DFT results

crystal & system & functional & remark & filled Kohn-Sham defect level of H relative to the conduction band minimum (CBM) in the -1 charge state [eV] \\
\hline
H interstitial in amorphous In-Si-Zn-O (In:Si:Zn = 3:1:2) & averaged over sites & HISS & a learned potential made the glass; leaves out levels buried in the valence band, so may be too shallow & -2.86 \\
H interstitial in an amorphous In-Ge mixed oxide (In:Ge = 5:1 by moles of metal) & average of 3 sites, each coordinated by 1 In & hybrid DFT (HSE06) & a learned potential made the glass; probably too shallow; leaves out levels buried in the valence band & -1.78 \\
H interstitial in an amorphous In-Sc mixed oxide (In:Sc = 5:1 by moles of metal) & averaged over sites & HSE06 (relaxed in HSE06) & a learned potential made the glass; probably too shallow; leaves out levels buried in the valence band, so may be too shallow & -2.08 \\